r2SCAN gives Ga₂Y₆O (P2₁/c) a rigidity modulus of 36.1 GPa, a Young's modulus of 91.1 GPa, a negative ratio of transverse to axial strain of 0.26, a ρ of 5.10 g/cc, an incompressibility K of 63.4 GPa and a universal anisotropy of 0.38.
r2SCAN predicts that BiZr₄AsP₂ (P-6m2) has a rigidity modulus of 74.3 GPa, a Young's modulus of 186 GPa, a negative ratio of transverse to axial strain of 0.25, a ρ of 7.13 g/cc, an incompressibility K of 123 GPa and a universal anisotropy of 0.55.
r2SCAN gives La5AuIn4 (P4/mmm) a rigidity modulus of 21.1 GPa, a Young's modulus of 55.9 GPa, a negative ratio of transverse to axial strain of 0.32, a ρ of 7.46 g/cc, an incompressibility K of 51.8 GPa and a universal anisotropy of 2.2.
r2SCAN+rVV10 predicts that NbTiTe₄ (P2/m) has a rigidity modulus of 22.8 GPa, a Young's modulus of 55.6 GPa, a negative ratio of transverse to axial strain of 0.22, a ρ of 6.62 g/cc, an incompressibility K of 29.0 GPa and a universal anisotropy of 1.5.
r2SCAN gives Sr3PtCu (P21/m) a rigidity modulus of 14.0 GPa, a Young's modulus of 35.6 GPa, a negative ratio of transverse to axial strain of 0.27, a ρ of 5.28 g/cc, an incompressibility K of 25.6 GPa and a universal anisotropy of 1.2.
r2SCAN predicts that Hf2CuGe4 (Cmcm) has a rigidity modulus of 79.5 GPa, a Young's modulus of 197 GPa, a negative ratio of transverse to axial strain of 0.24, a ρ of 10 g/cc, an incompressibility K of 126 GPa and a universal anisotropy of 0.25.
r2SCAN gives Ni₉Mn₂W (P4/mmm) a rigidity modulus of 106 GPa, a Young's modulus of 272 GPa, a negative ratio of transverse to axial strain of 0.28, a ρ of 10 g/cc, an incompressibility K of 208 GPa and a universal anisotropy of 0.78.
r2SCAN gives NbYSi (P4/nmm) a rigidity modulus of 54.7 GPa, a Young's modulus of 140 GPa, a negative ratio of transverse to axial strain of 0.28, a ρ of 5.57 g/cc, an incompressibility K of 106 GPa and a universal anisotropy of 2.9.